First-principles data

Within r²SCAN on HSE06 geometries, the N_O–Al_Si pair in sinoite (disilicon dinitride oxide) (charge 0, spin 1, about C1 symmetry, nucleus: N with 3 Si at 1.69 to 1.74 Å, 2.74 Å from the atom with the most spin) is found to have a ¹⁴N quadrupole coupling constant e²qQ/h of -1.66 MHz and a Voronoi spin population of the atom of 0.056 electrons.

the reaction Cu(hfac)(cod)* → Cu(cod)* + hfac* on Al-terminated θ-CuAl2(001) precovered with 3.8 C2H5 per nm² (1.83 nm² cell, cod: 1,5-cyclooctadiene, hfac: hexafluoroacetylacetonate) was studied in optB88-vdW//rev-vdW-DF2 (remark: the same calculation in rev-vdW-DF2 missed its lab check on clean surfaces' barriers; the layer rearranges into a higher form than its reference, and a lower one may exist; an adsorbed state may be short-lived; it may split as it lands), where its forward barrier Ea,fwd, referenced to the adsorbed reactant equals 0.16 eV.

aqueous-phase [V(C₄H₄O₆)(H₂O)₄]+ (octahedral, triplet, ligand bound by 1 alcohol O and 1 carboxyl O, protonated at alcohol O and carboxyl O; ligand, in any protonation state: L-tartrate) was studied in ωB97M-V/SMD//B3LYP-D4 with no outer waters, where its HOMO eigenvalue equals -9.457 eV, its orbital energy of the possibly diffuse LUMO equals -0.044 eV, its implicit-solvent free energy of solvation equals -483.9 kJ mol⁻¹ and its dipole moment μ about the centre of mass equals 23.12 D.

An In atom (bonded to 5 O; 2.66 Å from the defect) at interstitial H (charge -1; as a hydroxyl; nearest metals In at 2.3 Å, In at 2.6 Å, In at 2.7 Å, In at 2.9 Å and In at 3.0 Å) in amorphous In₂O₃ was studied in DFT (r2SCAN) (remark: such values missed their lab check, which had only other elements; a learned potential made the glass; metals trap two of the electrons, and in HSE06 such forms are almost never as stable as charge +1; includes a lasting rearrangement of the glass), where its C_Q (e²qQ/h) of ¹¹⁵In equals -263 MHz and its quadrupolar asymmetry equals 0.34.

Within PBEsol on HSE06 geometries, Re_Si in α-quartz silica (P3₂21) (charge +2, spin 1/2, about C2 symmetry, nucleus: O with 1 Si at 1.72 Å and 1 Re at 1.77 Å, 1.77 Å from the atom with the most spin, mean of 2 alike) is found to have an isotropic ¹⁷O HFCC of -1.16 MHz, a ¹⁷O anisotropic hfi parameter (A∥ − a)/2 of -12.6 MHz, a ¹⁷O CQ of -3.79 MHz and a Voronoi spin population of the atom of 0.074 electrons.

An O atom (bonded to 1 Ga and 3 Zn; 3.06 Å from the defect) at an O vacancy holding one H (charge -1; as H on metal; the missing O was bonded to 4 Zn; nearest metals Zn at 1.8 Å, Zn at 1.8 Å, Zn at 2.0 Å, Zn at 2.2 Å and Ga at 3.1 Å) in amorphous Ga-Zn-O with Ga:Zn = 1:2 was studied in DFT (r2SCAN) (remark: not checked against measurements; a learned potential made the glass; it may ionize in a larger cell; metals trap two of the electrons, and in HSE06 such forms are almost never as stable as charge +1; without the cell's charged background, about 0.2 eV higher per unit of positive charge; with the core hole its sign may differ), where its initial-state chemical shift of the O 1s binding energy from its mean in the defect-free film equals -0.11 eV and its initial-state oxygen 1s core-electron binding energy minus that of the same atom without the defect equals -0.12 eV.

An added O atom (bonded to 4 Ti at 1.98 to 2.27 Å; 0.3 Å into the electrode from the electrode's outer plane) at interstitial O (0.3 Å into the electrode from the electrode's outer plane) in a stack of O-enriched TiN(001)/monoclinic HfO₂(010)/TiN(001) heterostructure (O excess of 7.5 nm⁻²) was studied in r²SCAN ΔSCF (remark: atoms' shifts narrowly missed their lab check; one small model of the interface; includes a wider rearrangement of the stack; atoms move off their sites), where its O 1s CEBE (zero at EF, scale calibrated to one measured line) equals 530.37 eV.

a shorted metal-ferroelectric-metal structure of Pca2_1 Hf₀.₅Zr₀.₅O₂(111) with Ru(0001) as top and bottom electrodes (6 cation planes thick, ordered alloy, hcp Ru strained to fit the film, abrupt single-domain model, polarization counted from cubic fluorite, with In in place of all the outermost cations and 1/2 O removed for each outermost cation at its top interface, at the bottom electrode) was studied in LDA on r²SCAN+rVV10 geometries (remark: the same calculation in r2SCAN+rVV10 missed its lab check; includes any change in the interface's bonding), where its n-type Schottky barrier for P away from the electrode relative to P toward it equals -0.10 eV.